Calculated properties

## tetragonal SrAuCuSi<sub>2</sub> (100) [I-4m2], t<sub>film</sub> = 6.4 Å
GGA-PBEsol results
WF: 3.9 eV

## monoclinic Ca<sub>4</sub>O<sub>3</sub>F<sub>2</sub> [C2/m]
LDA results
remark: doubtful: it includes the strain energy of another functional's geometry
heat of formation: -3.5 eV per atom

## orthorhombic ordered Cd<sub>0.5</sub>Zn<sub>0.5</sub>O [Pna2<sub>1</sub>]
HSE results
heat of formation: -1.3 eV per atom

## orthorhombic CuBiO<sub>2</sub> [Immm], point defect P<sub>O</sub>, substituted fraction x = 1/16
r²SCAN results
substitutional energy: 4.0 eV

## orthorhombic ordered Co<sub>2</sub>Si<sub>0.5</sub>Ge<sub>0.5</sub> [Pmc2<sub>1</sub>], point defect Ge<sub>Co</sub><sup>0</sup> (next to 8 Co, 2 Ge and 3 Si), supercell size: 24 atoms, reference: pure elements
MACE-MPA-0 (machine-learned potential) results
formation energy: 1.4 eV

## tetragonal FePt<sub>2</sub> [I4<sub>1</sub>/amd]
r²SCAN results
magnetic moment per atom: 1.3 μ_B/atom

## tetragonal Sc<sub>5</sub>CoAg<sub>4</sub> (110) [P4/mmm], t<sub>film</sub> = 4.6 Å
MACE-MPA-0 (machine-learned potential) results
surface energy σ: 1.0 J/m^2

## monoclinic Mg<sub>2</sub>AgInS<sub>4</sub> (010) [Cm], t<sub>film</sub> = 6.1 Å
AM05 results
IP: 5.2 eV

## SrCuGaN [P4/nmm], (100) surface, 3.7 Å film
r²SCAN results
mean distance to the closest neighbouring atom: 2.074 Å
separation of the film's two opposite outermost atomic planes: 2.091 Å
min. internuclear distance: 1.797 Å

## ScZrIrAg [F-43m], (110) surface, 9.3 Å film
r²SCAN results
DOS near E<sub>F</sub> (about ±0.2 eV): 0.768 states/eV per atom

## FeCoPt2Ni3 [P2/m]
GGA-PBEsol results
average volume per atom: 12 Å3/atom

## tetragonal W<sub>2</sub>Al<sub>5</sub> (100) [P4/mbm], t<sub>film</sub> = 18.2 Å
GGA-PBEsol results
surface energy σ: 2.3 J/m^2

## tetragonal rubidium copper trifluoride [I4/mcm]
r²SCAN results
DOS near E<sub>F</sub> (about ±0.2 eV): 0.259 states/eV per atom

## ReO2F3 [P21/c], W substituting for Re, 1 in 8
r²SCAN+rVV10 results
remark: doubtful
substitutional energy: -0.4 eV

## monoclinic ZrSnPtSe<sub>6</sub> [Cm]
r²SCAN+rVV10 results
heat of formation: -0.8 eV per atom

## stannite copper cadmium germanium selenide, point defect Ti<sub>Ge</sub>, substituted fraction x = 1/4
r²SCAN results
lattice constant a: 5.776 Å
unit-cell parameter c: 11.10 Å
mean dopant-site bond length (CN = 4): 2.416 Å
ΔV<sub>atom</sub>/V<sub>atom</sub>: 0.228 %

## monoclinic ordered PbS<sub>0.75</sub>Se<sub>0.25</sub> (100) [P2<sub>1</sub>/m], t<sub>film</sub> = 7.9 Å
r²SCAN results
IP: 4.8 eV

## Sc3PtC [Imma], neutral Sc vacancy (13-fold site), 30-atom cell, from the pure elements
r²SCAN+SOC results
remark: doubtful: it includes the strain energy of another functional's geometry
formation energy: 3.7 eV

## Co3Ni2Al5 [P4/mmm], (101) surface, 11.1 Å film
GGA-PBEsol results
calculated band-gap energy: 0.0 eV

## Zn3SeTe2 [Cc]
GGA-PBEsol results
direction-averaged hole mass m<sub>h</sub> (harmonic mean): 0.219 m_e
Hill shear modulus: 25.53 GPa
modulus of elasticity (Hill average): 66.27 GPa
ν<sub>VRH</sub>: 0.298
longitudinal wave velocity of the polycrystalline aggregate: 3.958 km s⁻¹

## lanthanum stannate pyrochlore, point defect Ca<sub>La</sub>, substituted fraction x = 1/8
r²SCAN results
remark: doubtful: the moment doesn't fit the electron count, so bands are partly filled on this k-mesh
total magnetic moment per cell: 0.691 μB
largest local magnetic moment (spin contribution): 0.087 μB

## triclinic In<sub>6</sub>As<sub>5</sub>Sb [P-1], point defect In<sub>As</sub><sup>0</sup> (site 2 of 3), cell size N<sub>atoms</sub> = 24
GGA-PBEsol results
mean radial displacement of the defect's first coordination shell (positive outward): 0.194 Å
largest host-atom relaxation distance: 0.231 Å

## tetragonal Ag<sub>2</sub>AuVSe<sub>4</sub> [P-42m]
r²SCAN results
remark: doubtful: two programs disagree under PBEsol
average volume per atom: 28 Å3/atom

## hexagonal La<sub>2</sub>PdCuGe<sub>2</sub> [P-6m2]
r²SCAN+D3(BJ) results
DOS near E<sub>F</sub> (about ±0.4 eV): 0.587 states/eV per atom

## tetragonal Sr<sub>3</sub>Ca<sub>4</sub>Zn [P4/mmm]
PET-MAD-S 1.6 (machine-learned potential) results
heat of formation: 0.0 eV per atom

## tetragonal WRhNi<sub>6</sub> [I4/mmm]
GGA-PBEsol results
bulk modulus B<sub>0</sub>: 251 GPa

## Sr3Pt4Ge2 [C2/m]
GGA-PBEsol results
average volume per atom: 23 Å3/atom

## tetragonal PtGaSi (101) [P4/nmm], t<sub>film</sub> = 10.1 Å
HISS results
WF: 4.9 eV

## monoclinic Cu<sub>2</sub>ZrSTe<sub>2</sub> [C2/m]
MACE-MPA-0 (machine-learned potential) results
heat of formation: -0.7 eV per atom

## monoclinic Y<sub>3</sub>Zn<sub>2</sub>Al<sub>7</sub> [C2/m], point defect Lu<sub>Y</sub> (16-fold site), substituted fraction x = 1/9
r²SCAN+SOC results
DOS near E<sub>F</sub> (about ±0.4 eV): 0.331 states/eV per atom

## NiMnCaP₂(1 0 0) slab [I4̄m2], slab thickness = 5.7 Å
r²SCAN results
magnetic moment per atom: 0.5 μ_B/atom

## orthorhombic TiVO<sub>4</sub> (110) [C222<sub>1</sub>], t<sub>film</sub> = 13.8 Å
HSEsol results
largest local magnetic moment (spin contribution): 1.433 μB